Q: What does optB86b-vdW on r²SCAN geometries give for Ge in solid solution in cubic ScAl in Pm-3m, cubic (rich limits set by the pure elements or spontaneous vacancies, ignoring other compounds) (remark: the same calculation in r2SCAN missed its lab check; this route is in doubt)?
A: The equilibrium activation energy Q for diffusion via Sc vacancies in the Sc-rich limit, measured from its lowest-energy site is 4.34 eV, the equilibrium activation energy Q for diffusion via Al vacancies in the Sc-rich limit, measured from its lowest-energy site is 2.74 eV, the equilibrium activation energy Q for diffusion via Sc vacancies in the Al-rich limit, measured from its lowest-energy site is 1.48 eV and the equilibrium activation energy Q for diffusion via Al vacancies in the Al-rich limit, measured from its lowest-energy site is 3.69 eV.

Q: What does r²SCAN give for a Cd–O defect pair (Cd_Ga–O_P) in zinc blende gallium monophosphide (charge -2, Cs symmetry, local vibrational mode: the only one)?
A: The proportion of the vibrational mode's kinetic energy localised on the oxygen of the defect is 0.90, the greater of the fractional contributions to the mode kinetic energy from the 2 Ga neighbours 1.87 Å away from the O of the defect is 0.05, the lower of the kinetic energy distribution (KED) fractions for the 2 gallium atoms 1.87 Å from the defect's oxygen is 0.05 and the vibration angle of the defect's O atom from a ⟨110⟩ direction is 0 degrees.

Task: estimate the TASK on r²SCAN geometries result for InSb (space group F-43m) doped with 2.3×10²⁰ cm⁻³ O occupying 1.56% of the Sb sublattice (periodic array of neutral dopants, at the undoped r2SCAN+rVV10 lattice, no spin-orbit coupling) (remark: not checked against measurements; the conduction band edge is ill-defined).
Answer: shift with doping of the lowest-lying state of the split conduction band minimum (CBM) -0.676 eV, spectral weight of the lowest level formed by splitting of the conduction band edge Ec 39 %, ΔE of the second-lowest split CBM level (doped minus undoped) 0.317 eV and spectral weight of the second-lowest CBM-derived level 56 %

Task: estimate the r²SCAN result for a Fe interstitial in corundum (aluminum(III) oxide) (net spin 1 μB at charge +3 and 0 μB at charge +2) (remark: the spin is unsure; a lower electronic state was found; such barriers missed their lab check, and real ones can be far lower).
Answer: classical barrier for hole capture at charge state +2 (configuration-coordinate diagram) 0.02 eV and Marcus barrier for hole capture in charge state +2 0.02 eV

Task: estimate the DD-r²SCAN result for S on O's site next to a vacancy of O in beta-Ga2O3 in C2/m (on the O site with 3 Ga neighbours at a mean 1.91 Å and the O site with 4 Ga neighbours at a mean 2.01 Å, net spin 1 μB at charge +3 and 0 μB at charge +2) (remark: one charge is never the lowest (negative U); the same atoms are lower as another defect; the pair isn't bound at some charges; such values missed their lab check).
Answer: free-to-bound emission linewidth at 0 K (electron capture in charge state +3) 0.62 eV

Q: What does HSE06 ΔSCF on r²SCAN+rVV10 geometries give for a C atom (in C2H3O2; bonded to 2 O and C) of reacted acetic acid (split into C2H3O2 (on Y) and H (on O)) on fluorinated bixbyite Y2O3(111), with 3.1 bridging F per nm² (coverage 0.52 per nm²) (remark: its lab check passed, but had no case like this; other products may be lower; less sure, as electrons probably drifted into a level that the hole pulls down)?
A: The C 1s core ionization energy (relative to the vacuum level of the surface with no adsorbate, calibrated using one experimental peak) is 293.84 eV.

Q: What does HSE06 + one-dimensional multiphonon theory give for Co replacing Ti in anatase titanium(IV) oxide in I4_1/amd, tetragonal (net spin 1 μB at charge 0 and 2 μB at charge -1, in a metastable form at charge -1) (remark: the same atoms are lower as another defect; a lower electronic state was found; other routes probably dominate; depends on where the coupling is taken; such values missed their lab check badly, and real capture can be far faster)?
A: The electron-capture cross section of the 0 charge state at 300 K, direct multiphonon process is 5.4e-21 cm², the electron-capture cross section of the 0 charge state at 150 K, direct multiphonon process is 3.6e-21 cm², the electron-capture cross section of the 0 charge state at 450 K, direct multiphonon process is 1.2e-20 cm², the direct multiphonon rate coefficient for electron capture at T = 300 K into the defect with initial charge q = 0 is 6.8e-14 cm³/s and the apparent activation energy for thermally activated electron capture, from σn(T) near 300 K, capture at charge 0 is 0.04 eV.

Q: What does PBEsol on HSE06 geometries give for a B–Ca defect pair (B_Al–Ca_Al) in 2H-aluminium nitride (charge +1, spin 1, about C1 symmetry, nucleus: Al with 4 N at 1.86 to 1.91 Å, 4.52 Å from the atom with the most spin) (remark: the isotropic part lacks core polarization)?
A: The a_iso(²⁷Al) is -9.99 MHz and the ²⁷Al dipolar hyperfine coupling b (A∥ = a_iso + 2b) is 0.29 MHz.

Task: estimate the RPBE result for a Ga DB (As_2O back-bonded) near Al2O3/In0.5Ga0.5As(001) with cation termination (0.5 Å into the In0.5Ga0.5As from interface 2, the lower cation-terminated (001) face of In0.5Ga0.5As against Al2O3, total charge 0, reaction: Ga-F + H2O → Ga-OH + HF) (remark: one path at one site in one model; an end point may not be fully relaxed; more than one step, with one saddle converged; the path dips below its end; not checked against measurements).
Answer: reverse energy barrier 0.57 eV

Q: What does r²SCAN give for an O atom (bonded to 2 In and 2 Zn; 2.91 Å from the defect) at an O vacancy (charge +2; the missing O was bonded to 1 In and 2 Zn; nearest metals Zn at 2.1 Å, Zn at 2.1 Å, In at 2.5 Å, In at 3.4 Å and Zn at 3.5 Å) in amorphous oxide of In and Zn in the atomic ratio 1:1 (remark: not checked against measurements; a learned potential made the glass; without the cell's charged background, about 0.2 eV higher per unit of positive charge; with the core hole its sign may differ)?
A: The O 1s binding energy shift in the initial-state approximation, relative to the O mean in the pristine film is 0.27 eV and the change in the atom's initial-state O 1s binding energy on introducing the defect is 0.20 eV.

Q: What does rev-vdW-DF2 give for the band of the bend of IrH bonded to 9 Ir (2 modes per cell) at the reacting site after the step OH* → O* + H* (earlier: OH is adsorbed alone) on bare iridium (111) substrate (1.0 nm² cell) (remark: not checked against measurements; the product may have lower forms)?
A: The IR intensity per cell with the field normal to the surface is 0.0 km/mol.

Q: What does LAK on r²SCAN geometries give for an O atom (neighbours Ga at 1.84 Å (which has 4 O), Zn at 1.94 Å (4 O), In at 2.05 Å (3 O); 3.66 Å from the defect) at an O vacancy holding one H (charge 0; as H on metal; the missing O was bonded to 2 In and 2 Zn; nearest metals Zn at 1.8 Å, Zn at 2.0 Å, Ga at 3.3 Å, In at 3.3 Å and In at 3.4 Å) in reduced-density amorphous InGaZnO4 (ρ = 5.24 g cm⁻³) (remark: not checked against measurements; a learned potential made the glass; it may ionize in a larger cell; this form is never the stable one in HSE06)?
A: The ¹⁷O a_iso is -78.0 MHz, the ¹⁷O hyperfine principal value (smallest in magnitude) is -62.0 MHz, the ¹⁷O hyperfine principal value (intermediate in magnitude) is -63.0 MHz and the principal value of A(¹⁷O) with the largest magnitude is -109 MHz.

Task: estimate the r²SCAN on HSE06 geometries result for Co replacing Hf in tetragonal hafnium(IV) silicate in I4_1/amd, tetragonal (charge +1, spin 3, about C1 symmetry, nucleus: O with 1 Si at 1.67 Å and 1 Hf at 2.15 Å, 2.86 Å from the atom with the most spin) (remark: a lower, rearranged state exists; the ground state is unsure).
Answer: quadrupolar coupling constant χ of oxygen-17 -9.50 MHz and net spin within the atom's Voronoi cell 0.614 electrons

Q: What does optB88-vdW//rev-vdW-DF2 give for the reaction ZrF2* + H* → ZrF* + HF* on Si-terminated ZrSi2(021) (axes c < a < b) (remark: the same calculation in rev-vdW-DF2 missed its lab check; the saddle is only one stage's, and another may be higher; DFT didn't follow the whole path)?
A: The Ea relative to separately adsorbed reactants is 2.11 eV.

Q: What does r²SCAN molecular dynamics give for one impact of a neutral 35 eV Ar atom on rearranged form of amorphous Si3N4 with NH2 and NH (incident along the normal, aimed at a point 0.1 Å from the highest Si atom, on a line that passes 0.60 Å from H 0.7 Å above the top and 0.66 Å from N at the top, slab at 0 K, depths below the host's highest atom, negative above it) (remark: the total energy wasn't well conserved; one trajectory, not a mean; a learned potential made the glass)?
A: The substrate kinetic energy Ek at 241.1 fs is 11.54 eV and the substrate kinetic energy Ek at 281.2 fs is 10.63 eV.

Task: estimate the HSE06 result for an O vacancy holding one H (charge 0; as H on metal; the missing O was bonded to 2 Ga and 1 Zn; nearest metals Ga at 1.8 Å, Ga at 1.8 Å, Zn at 1.9 Å, Zn at 3.3 Å and Zn at 3.4 Å) in amorphous oxide of Ga and Zn in the atomic ratio 1:5 (remark: not checked against measurements; a learned potential made the glass; it may ionize in a larger cell).
Answer: energy relative to the average of the two neighboring charge states (positive if this form is never stable) 1.15 eV

Q: What does HSE06 on r²SCAN geometries give for nickel interstitial in amorphous Ta2O5 (charge +3, Fermi level at mid-gap, mean over cells' lowest sites) (remark: not checked against measurements; a learned potential made the glass)?
A: The solution energy relative to a free Ni atom is -3.49 eV.

Task: estimate the r²SCAN+rVV10//rev-vdW-DF2 result for the surface reaction Mo(acac)3(ads) → Mo(acac)2(ads) + acac(ads) on Mo(110) at an initial B coverage of 24.0 nm⁻² (1.75 nm² cell, acac: acetylacetonate) (remark: the same calculation in rev-vdW-DF2 missed its lab check on clean surfaces' barriers; the search may have missed a lower arrangement of the layer; DFT didn't follow the whole path; it binds differently on the clean surface).
Answer: change in apparent activation energy relative to the clean surface, both measured from the gas phase 4.41 eV

Task: estimate the HSE06 on r²SCAN geometries result for an In atom (bonded to 5 O; 2.93 Å from the defect) at an O vacancy holding two H (charge 0; as two H on metals; the missing O was bonded to 2 In and 1 Zn; nearest metals Zn at 2.0 Å, In at 2.1 Å, Zn at 2.9 Å, In at 3.1 Å and Zn at 3.4 Å) in amorphous mixed oxide of indium, gallium and zinc in the atomic proportions 2:1:2 (remark: such values missed their lab check, which had only other elements; a learned potential made the glass; includes a lasting rearrangement of the glass).
Answer: ¹¹⁵In quadrupolar coupling constant C_Q -69 MHz

Q: What does optB86b-vdW on r²SCAN geometries give for Ga replacing Ir in tetragonal iridium(IV) oxide in P4_2/mnm, tetragonal (remark: not checked against measurements)?
A: The solution energy of Ga relative to bulk Ga and bulk Ir is -2.62 eV.

Q: What does HISS give for an O vacancy near the interface of amorphous La2O3 on amorphous SiO2 (0.8 Å into the amorphous La2O3 from interface 2, at a site bonded to 3 La + 1 Si, Fermi level at the VBM of amorphous La2O3, against O2 molecules) (remark: one site in one model; a nearby site is lower; a lower state of another sort isn't counted; a lower structure may be missing; not checked against measurements)?
A: The defect formation energy in charge state +2 is 1.29 eV.

Q: What does DD-PBE0 on HSE06 geometries give for a Rh interstitial in monoclinic hafnium(IV) oxide in P2_1/c, monoclinic (charge +2, spin 1/2, about Ci symmetry, nucleus: Rh with 4 O at 2.00 to 2.01 Å and 2 Hf at 2.57 Å, part of the defect and with the most spin)?
A: The net spin within the atom's Voronoi cell is 0.808 electrons.

Q: What does TASK give for oxygen interstitial close to the amorphous ZrO2/amorphous SiO2 interface (0.6 Å into the amorphous ZrO2 from interface 1, bonded to 2 O at charge +2, bonded to 2 Si + 1 Zr at charge -2) (remark: one site in one model; the defect moves or rebonds away from this site; its depth differs with its charge; the same calculation in HSE06 missed its lab check)?
A: The effective U for charge state +1 is 1.58 eV.

Task: estimate the HSE06 at r²SCAN's lattice result for vanadium (V, which isn't a vacancy) on Si's site next to interstitial C in 4H-SiC in P63mc (4H polytype, charge 0, Cs symmetry).
Answer: bond length r(C–C) in the defect center 1.342 Å